First-principles data

crystal; case; theory; remark; result
aqueous [YCl₂(H₂O)₆]⁺ ion; triangular dodecahedron, spin multiplicity 1; B3LYP-D4/C-PCM with no outer waters; -; "bond length d(Y-Cl) 2.702 Å; shortest Y–O(water) distance 2.392 Å; Y–H2O bond length (max) 2.451 Å"
gas-phase electron-impact dissociative ionization e + IrBr(CO)₃ → Ir(CO)₃⁺ + Br + 2e; -; ωB97M-V//ωB97X-D3(BJ); not checked against measurements; thermochemical threshold at 0 K 11.02 eV
the aqueous cleavage of the Ge-Si bond of Ge(SiH3)(OH)2-SiH3 (a cluster model of SiGe) by F⁻; 1 further explicit water, etchant at 1 mol/L, associative path; PBE0-D3(BJ)/SMD//B3LYP-D4; "this method missed its lab check; with so few waters the separated reactants lie too high, so the etchant seems too reactive; ωB97M-V's barriers for Ge and SiGe are far above those from measured etch rates"; "largest free energy barrier at 25 °C measured from the reactants or any preceding minimum 92.3 kJ mol⁻¹; log10 k (Eyring, per bond, k in s⁻¹, 25 °C, 1 M etchant) -3.4"
Ag substituted at the Cu position in non-crystalline Cu₅₀Zr₅₀; averaged over the different sites; r²SCAN; "this method missed its lab check; a learned potential made the glass; only 1 site gave a value; sites were chosen for an easy hop of the host's atom"; Q − Q_self for the vacancy hop, with Cu as the self-diffusing atom (barrier difference less binding) -0.20 eV
Ag on S's site in free-standing monolayer 2H-MoS2; -; HSE; such sites, shapes and spins missed their lab check; "total spin magnetization for charge state +1 0.0 Bohr magnetons; nearest-neighbor distance of the Ag atom (to Mo) in the +1 charge state 2.85 Å; Bader partial charge on the Ag atom, cell charge +1 0.20 e; total spin magnetization for charge state 0 1 Bohr magnetons; nearest-neighbor distance of the Ag atom (to Mo) in the 0 charge state 2.83 Å; Bader partial charge on the Ag atom, cell charge 0 0.19 e"
MeNH2 adsorbed on bare Ru(0001); associative (non-dissociative) adsorption at 0.99 nm⁻²; r2SCAN+rVV10; -; "shortest N_ads–Ru_surf bond distance 2.20 Å; largest change in carbon-nitrogen bond length on adsorption 0.014 Å; largest change in carbon-hydrogen bond length on adsorption -0.007 Å; largest change in nitrogen-hydrogen bond length on adsorption 0.005 Å"
a-InGaZnO (In:Ga:Zn = 5:1:6); "O atom (bonded to 4 In; 2.68 Å from the defect) at an O vacancy (charge 0; the missing O was bonded to 3 In and 1 Zn; nearest metals In at 1.5 Å, Zn at 1.8 Å, In at 2.3 Å, In at 2.9 Å and Zn at 3.3 Å)"; LAK on r2SCAN geometries; "such values missed their lab check; a learned potential made the glass"; ¹⁷O quadrupolar coupling constant C_Q 2.24 MHz
Ga–As bond cleavage in Ga(OH)₂(H₂O)-AsH₂ (a cluster model of GaAs) by OH⁻ in aqueous solution; hydrolytic pathway, 1 M etchant, 2 added explicit waters; ωB97M-V/C-PCM//B3LYP-D4; "this method missed its lab check; the change with temperature is unreliable; the metal has fewer neighbors than in many solids, so may react far more easily than its film; the metal may hold too few waters; ωB97M-V's barriers on metals are below measured ones"; log10 k (Eyring, per bond, k in s⁻¹, 80 °C, 1 M etchant) -0.2
rutile TiO₂ with 2 Ti replaced by Ga and 1 oxygen vacancy in a supercell of 8 formula units; lowest-energy configuration found, (101) film epitaxially strained to MoO₂, space group P1, ideal rutile axes, single domain at 0 K and constant strain; r2SCAN+rVV10 with PBEsol's Born charges and ε∞; "this method missed its lab check; for one orientation of the dopants; r2SCAN+rVV10 missed a lab check of how strain shifts anatase's soft mode; undoped rutile TiO2 comes out much too soft"; "polarisation response to a 1 MV/cm field normal to the film, in the more polarisable sense 4.30 μC cm⁻²; energy-storage density W at 1 MV/cm normal to the film in the softer sense 2.18 J/cm³"
amorphous SiO2 with 4.1 OH per nm²; etch step (*O)3Si(OH) + H2O(g) + H2O(g) → (*O)2Si(OH)2 + *OH + H2O(g) (H2O breaking the Si-O back bond, with a second H2O as the proton's relay), at the Si that starts bonded to O at 1.60, O at 1.63, O at 1.64 and O at 1.64 Å, whose 1.64 Å bond breaks, 1.45 nm² cell; HSE06-D3(BJ)//r2SCAN+rVV10 with a ωB97M-V cluster correction; "not checked against measurements; a better way to the gas may need less; one patch of a glass that a learned potential made; one site of one small amorphous model; the surface is metastable, as it has a lower form"; E_des of the gaseous product 0.36 eV
the reaction BHBr* → BBr* + H* on Mo(110); -; harmonic transition-state theory on rev-vdW-DF2; this method missed its lab check on barriers; "log10(k_1/s⁻¹), forward step, T = 200 °C 10.1; log10(k_1/s⁻¹), forward step, T = 300 °C 10.6; log10(k_1/s⁻¹), forward step, T = 400 °C 11.0; log10 of the backward rate constant in site⁻¹ s⁻¹ at 300 °C and unit coverages 9.9"
amorphous HfO2; one H2 molecule, at one cell's bottleneck, in a ring of 4 Hf and 4 O atoms, centred 1.8 Å from the nearest atom of the undisturbed glass, closest contact H to O 1.74 Å, at the transition state; r2SCAN+rVV10; "a learned potential made the glass; for the intact gas, which may also react with the glass"; "highest harmonic vibrational wavenumber of the guest in the rigid glass 3840 cm^-1; 2nd highest harmonic frequency from the guest-only partial Hessian 1470 cm^-1; 3rd highest harmonic eigenfrequency of the guest with the glass immobilised 960 cm^-1; ω_harm of the guest (4th highest mode, fixed host) 860 cm^-1; ω_harm of the guest (5th highest mode, fixed host) 620 cm^-1"
isolated system of one neutral strontium atom and one neutral tantalum atom; most stable electronic state found; scalar-relativistic r2SCAN; -; "HOMO energy at 0.8 Å -4.58 eV; HOMO energy at 0.9 Å -4.42 eV; HOMO energy at 1 Å -4.80 eV; HOMO energy at 1.1 Å -4.08 eV; HOMO energy at 1.2 Å -4.35 eV; HOMO energy at 1.3 Å -3.61 eV"
3C-SiC; W_C center, under the most favourable growth conditions for the dopant, Δμ_W = -0.15 eV and Δμ_C = -0.2 eV relative to the elemental phases; r2SCAN with HSE06 band edges; not checked against measurements; "energy of formation for net charge +2 with the electron chemical potential at the VBM 5.81 eV; E_form (E_F at midgap) 8.03 eV"
polar orthorhombic ZrO₂; Kᵢ center; r²SCAN; this charge state isn't settled; Bader charge on K for defect charge state q = -3 0.68 e
free pair of neutral calcium atoms; lowest electronic state found, unrestricted calculation; scalar-relativistic r2SCAN; -; "net number of unpaired electrons at 0.6 Å 2; net number of unpaired electrons at 0.7 Å 2; net number of unpaired electrons at 0.8 Å 4; net number of unpaired electrons at 0.9 Å 4; net number of unpaired electrons at 1 Å 4; net number of unpaired electrons at 1.1 Å 2"